DFT results

## (101)-oriented α-cristobalite SiO2 with a single-silanol surface concentration of 4.9 × 10¹⁴ cm⁻², C atom (in C4H10BO2; bonded to 2 H, O and C; one of 2 alike) of the adsorbed product of the step O-H* + B(OEt)3 → O-B(OEt)2* + EtOH, θ = 0.61 nm⁻²
HSE06 ΔSCF on r2SCAN+rVV10 geometries results
remark: not checked against measurements; the product may have lower forms
core-level C 1s binding-energy shift (relative to C bonded to 2 H, O and C in gaseous B(OEt)3): -0.08 eV